Calculated properties

When the (001) facet of monoclinic Sr₂Pd₂In in C2/c (Sr-terminated, with 2 Pd beneath) is calculated with r2SCAN, the work function φ is 2.3 eV. When the (21-34) surface of In6SbO12 in R-3 (ending in InO3 over In4SbO6) is calculated with r2SCAN, the outward relaxation of surface In atoms relative to the slab center is -0.19 Å. When a substitutional C impurity at the As site in chalcopyrite cadmium silicon arsenide is calculated with HSE06, the (0/-1) thermodynamic transition level above the valence band edge is 0.02 eV and the (0/-1) thermodynamic transition level below the conduction band edge is 1.41 eV. When the (210) facet of tetragonal Ba₂Sr₂Bi₂O in I4/mmm (Ba₂Sr₂Bi₂O-terminated, with Ba₂Sr₂Bi₂O beneath) is calculated with r²SCAN+rVV10, the outward relaxation of surface Sr atoms relative to the slab center is -0.18 Å, the outward relaxation of surface O atoms relative to the slab center is -0.30 Å, the outward relaxation of surface Bi atoms relative to the slab center is -0.14 Å and the outward relaxation of surface Ba atoms relative to the slab center is 0.04 Å. We ran r²SCAN with HSE06 band edges on a substitutional Mn impurity at the Sc site in zircon-type scandium arsenate (remark: further charges may be stable) and found that its zero-phonon transition energy for electron capture by the q = 0 defect is 3.44 eV, its Franck-Condon shift dFC for capture of an electron by a center of charge 0 is 1.13 eV, its ⟨ħω⟩ (e⁻ capture, initial q = 0) is 67 meV, its Huang–Rhys factor (lower bound) for electron capture in the 0 charge state is 16.8, its classical barrier for nonradiative electron capture in the 0 charge state is 1.17 eV and its free-to-bound emission peak (radiative electron capture, initial q = 0) is 2.30 eV. When the (110) surface of Li2MgIr in P-43m (ending in Li4Mg2Ir2 over Li) is calculated with r2SCAN, the work function φ is 3.7 eV. We ran HSE06 on the (001) surface of orthorhombic Ag2SO4 in Fddd (ending in 2 O over Ag2S, from the bulk band edges) and found that its ionization potential is 7.1 eV. When the (001) facet of triclinic Co(C₄H₆N₈)(N₃)₂ in P1̄ (N-terminated, with N, N and Co beneath, from the bulk band edges) is calculated with r²SCAN+rVV10, the ionization potential is 6.1 eV. When a complex of a substitutional O impurity at the N site and a H interstitial defect in cubic boron nitride in F4̄3m is calculated with HSE06 (remark: shallow levels aren't counted), the max. stable charge state is 2 e and the minimum stable defect charge q is 0 e. When the (011) surface of ZnCoPdO4 in Imma (ending in half a plane of Pd over Zn, from the bulk band edges) is calculated with r2SCAN, the ionization potential is 4.8 eV. When the (101̄2) facet of trigonal LaCuZnP₂ in P3m1 (P-terminated, with Zn beneath, from the bulk band edges) is calculated with r2SCAN, the electron affinity χ is 3.9 eV. We ran HSE06 on a substitutional Sb impurity at the Te site in tetragonal CsNaTe in P4/nmm and found that its (+2/+1) thermodynamic transition level above the valence band edge is 0.02 eV, its (+2/+1) thermodynamic transition level below the conduction band edge is 2.87 eV, its (+1/0) thermodynamic transition level above the valence band edge is 0.42 eV, its (+1/0) thermodynamic transition level below the conduction band edge is 2.48 eV, its (0/-1) thermodynamic transition level above the valence band edge is 1.42 eV and its (0/-1) thermodynamic transition level below the conduction band edge is 1.47 eV. We ran r²SCAN with HSE06 band edges on Se on Zn's site in Zn3BeSe4 in I-42m (site 4d at 0 0.5 0.25, in the growth that favours it most) (remark: further charges may be stable) and found that its formation energy with the Fermi level at midgap is 1.93 eV. We ran r²SCAN with HSE06 band edges on a substitutional S impurity at the O site in hexagonal scandium selenite in P6₃/m (12i site at (0.17, 0.75, 0.58)) (remark: further charges may be stable) and found that its zero-phonon transition energy for electron capture by the q = +2 defect is 3.91 eV, its Franck-Condon shift dFC for capture of an electron by a center of charge +2 is 1.94 eV, its ⟨ħω⟩ (e⁻ capture, initial q = +2) is 43 meV, its Huang–Rhys factor (lower bound) for electron capture in the +2 charge state is 45.5, its classical barrier for nonradiative electron capture in the +2 charge state is 0.50 eV and its free-to-bound emission peak (radiative electron capture, initial q = +2) is 1.97 eV. When the (110) facet of tetragonal Mg₂CdZnSe₄ in I4̄2m (CdZnSe₂-terminated, with Se beneath, from the bulk band edges) is calculated with r²SCAN+rVV10, the ionization potential is 6.5 eV. When the (021) surface of CoC4N2H4Cl2 in Cmmm (ending in 0.5 Cl (out of C2Cl) over 2 H, C2Cl0.5 (out of C2Cl) and CoN2) is calculated with r²SCAN+rVV10, the computed surface bandgap Eg is 1.53 eV.